Simulation summary

protolytic elimination of CH₃OH from Si(OCH₃)₄ + CH₃CH₂OH to form Si(OCH₂CH₃)(OCH₃)₃ in the gas phase; ωB97M-V//ωB97X-D3(BJ); Eckart tunneling factor at the highest transition state (100 °C) 1.6; Eckart tunneling factor at the highest transition state (200 °C) 1.3; Eckart tunneling factor at the highest transition state (300 °C) 1.2; Eckart tunneling factor at the highest transition state (400 °C) 1.2
gas-phase abstraction Pt(MeCp)(CH3)3 + CF3 → Pt(cyclo[C(CH2)CHCHCHCH])(CH3)3 + CHF3; ωB97M-V//ωB97X-D3(BJ); Eckart tunneling factor at the highest transition state (100 °C) 6.1; Eckart tunneling factor at the highest transition state (200 °C) 3.1; Eckart tunneling factor at the highest transition state (300 °C) 2.2; Eckart tunneling factor at the highest transition state (400 °C) 1.8
protolytic elimination of HCl from InClI₂ + HI to form InI₃ in the gas phase; ωB97M-V//ωB97X-D3(BJ); Eckart tunneling factor at the highest transition state (100 °C) 1; Eckart tunneling factor at the highest transition state (200 °C) 1; Eckart tunneling factor at the highest transition state (300 °C) 1; Eckart tunneling factor at the highest transition state (400 °C) 1
metathesis reaction WH₂(O)F₂ + BH₃ → WH₃(O)F + BH₂F in the gas phase; ωB97M-V//ωB97X-D3(BJ); Eckart tunneling factor at the highest transition state (100 °C) 1; Eckart tunneling factor at the highest transition state (200 °C) 1; Eckart tunneling factor at the highest transition state (300 °C) 1; Eckart tunneling factor at the highest transition state (400 °C) 1
bimolecular oxidative-addition reaction between IrH(CO)₃(g) and HI(g) producing IrH₂I(CO)₃(g); ωB97M-V//ωB97X-D3(BJ); Eckart tunneling factor at the highest transition state (100 °C) 1; Eckart tunneling factor at the highest transition state (200 °C) 1; Eckart tunneling factor at the highest transition state (300 °C) 1; Eckart tunneling factor at the highest transition state (400 °C) 1
metathesis reaction ScBr₃ + SiF₄ → ScBr₂F + SiBrF₃ in the gas phase; ωB97M-V//ωB97X-D3(BJ); Eckart tunneling factor at the highest transition state (100 °C) 1; Eckart tunneling factor at the highest transition state (200 °C) 1; Eckart tunneling factor at the highest transition state (300 °C) 1; Eckart tunneling factor at the highest transition state (400 °C) 1
metathesis reaction RhCl(CO)₂ + GeH₄ → RhH(CO)₂ + GeH₃Cl in the gas phase; ωB97M-V//ωB97X-D3(BJ); Eckart tunneling factor at the highest transition state (100 °C) 1; Eckart tunneling factor at the highest transition state (200 °C) 1; Eckart tunneling factor at the highest transition state (300 °C) 1; Eckart tunneling factor at the highest transition state (400 °C) 1
bimolecular oxidative-addition reaction between Ir(CH₂CHCH₂)(CO)₂(g) and CH₃CH₂I(g) producing Ir(CH₂CHCH₂)(C₂H₅)I(CO)₂(g); ωB97M-V//ωB97X-D3(BJ); Eckart tunneling factor at the highest transition state (100 °C) 1.2; Eckart tunneling factor at the highest transition state (200 °C) 1.1; Eckart tunneling factor at the highest transition state (300 °C) 1.1; Eckart tunneling factor at the highest transition state (400 °C) 1
ligand exchange Ir(acac)(COD) + BCl₃ → Ir(COD)Cl + BCl₂OC(CH₃)(CHC(CH₃)(O)) in the gas phase, acac: acetylacetonate, cod: 1,5-cyclooctadiene; ωB97M-V//ωB97X-D3(BJ); Eckart tunneling factor at the highest transition state (100 °C) 1; Eckart tunneling factor at the highest transition state (200 °C) 1; Eckart tunneling factor at the highest transition state (300 °C) 1; Eckart tunneling factor at the highest transition state (400 °C) 1
Sc(N(CH₃)₂)3(g) + NH₂(g) → Sc(CH₃NCH₂)(N(CH₃)₂)2(g) + NH₃(g); ωB97M-V//ωB97X-D3(BJ); Eckart tunneling factor at the highest transition state (100 °C) 1; Eckart tunneling factor at the highest transition state (200 °C) 1; Eckart tunneling factor at the highest transition state (300 °C) 1; Eckart tunneling factor at the highest transition state (400 °C) 1
gas-phase reaction Cu(Me-amd) + O → Cu(CH₃NC(CH₂)NCH₃) + OH, Me-amd: N,N'-dimethylacetamidinate; ωB97M-V//ωB97X-D3(BJ); Eckart tunneling factor at the highest transition state (100 °C) 1; Eckart tunneling factor at the highest transition state (200 °C) 1; Eckart tunneling factor at the highest transition state (300 °C) 1; Eckart tunneling factor at the highest transition state (400 °C) 1
the gas-phase ligand exchange Ni(Me-amd)2 + SiH2Cl2 → Ni(Me-amd)Cl + SiH2ClN(C(CH3)(NCH3))(CH3), Me-amd: N,N'-dimethylacetamidinate; ωB97M-V//ωB97X-D3(BJ) (remark: spin-contaminated); Eckart tunneling factor at the highest transition state (100 °C, singlet path) 1; Eckart tunneling factor at the highest transition state (200 °C, singlet path) 1; Eckart tunneling factor at the highest transition state (300 °C, singlet path) 1; Eckart tunneling factor at the highest transition state (400 °C, singlet path) 1
gas-phase oxidative addition Rh(hfac)(CO) + N2H4 → Rh(hfac)(NH2)2(CO), hfac: hexafluoroacetylacetonate; ωB97M-V//ωB97X-D3(BJ) (remark: spin-contaminated); Eckart tunneling factor at the highest transition state (100 °C) 1.9; Eckart tunneling factor at the highest transition state (200 °C) 1.5; Eckart tunneling factor at the highest transition state (300 °C) 1.3; Eckart tunneling factor at the highest transition state (400 °C) 1.2
insertion channel of the gas-phase GeH₂ + SiF₄ reaction leading to GeH₂FSiF₃; ωB97M-V//ωB97X-D3(BJ); Eckart tunneling factor at the highest transition state (100 °C) 1; Eckart tunneling factor at the highest transition state (200 °C) 1; Eckart tunneling factor at the highest transition state (300 °C) 1; Eckart tunneling factor at the highest transition state (400 °C) 1
the gas-phase ligand exchange SiH(CH3)3 + SiCl(CH3)3 → SiHCl(CH3)2 + Si(CH3)4; ωB97M-V//ωB97X-D3(BJ); Eckart tunneling factor at the highest transition state (100 °C) 1; Eckart tunneling factor at the highest transition state (200 °C) 1; Eckart tunneling factor at the highest transition state (300 °C) 1; Eckart tunneling factor at the highest transition state (400 °C) 1
homogeneous gas-phase ligand exchange Zr(N(CH₃)₂)4 + SiH₂Cl₂ → Zr(N(CH₃)₂)3Cl + SiH₂ClN(CH₃)₂; ωB97M-V//ωB97X-D3(BJ); Eckart tunneling factor at the highest transition state (100 °C) 1; Eckart tunneling factor at the highest transition state (200 °C) 1; Eckart tunneling factor at the highest transition state (300 °C) 1; Eckart tunneling factor at the highest transition state (400 °C) 1
vapor-phase conversion of SiH₂I₂ and CF₃ into SiHI₂ and CHF₃ by an abstraction mechanism; ωB97M-V//ωB97X-D3(BJ); Eckart tunneling factor at the highest transition state (100 °C) 1.5; Eckart tunneling factor at the highest transition state (200 °C) 1.3; Eckart tunneling factor at the highest transition state (300 °C) 1.2; Eckart tunneling factor at the highest transition state (400 °C) 1.1
the gas-phase abstraction HfF4 + GeH3 → HfF3 + GeH3F; ωB97M-V//ωB97X-D3(BJ); Eckart tunneling factor at the highest transition state (100 °C) 1; Eckart tunneling factor at the highest transition state (200 °C) 1; Eckart tunneling factor at the highest transition state (300 °C) 1; Eckart tunneling factor at the highest transition state (400 °C) 1
the gas-phase protolysis PtF6 + HCl → PtClF5 + HF; ωB97M-V//ωB97X-D3(BJ); Eckart tunneling factor at the highest transition state (100 °C) 1; Eckart tunneling factor at the highest transition state (200 °C) 1; Eckart tunneling factor at the highest transition state (300 °C) 1; Eckart tunneling factor at the highest transition state (400 °C) 1
the gas-phase protolysis MoO2(OH)Br + H2O → MoO2(OH)2 + HBr; ωB97M-V//ωB97X-D3(BJ); Eckart tunneling factor at the highest transition state (100 °C) 1.4; Eckart tunneling factor at the highest transition state (200 °C) 1.3; Eckart tunneling factor at the highest transition state (300 °C) 1.2; Eckart tunneling factor at the highest transition state (400 °C) 1.1
the gas-phase addition Mo((CH3)3CN)2(N(CH3)2)2 + CH3OH → Mo((CH3)3CNH)((CH3)3CN)(N(CH3)2)2(CH3O); ωB97M-V//ωB97X-D3(BJ); Eckart tunneling factor at the highest transition state (100 °C) 3.3; Eckart tunneling factor at the highest transition state (200 °C) 2; Eckart tunneling factor at the highest transition state (300 °C) 1.6; Eckart tunneling factor at the highest transition state (400 °C) 1.4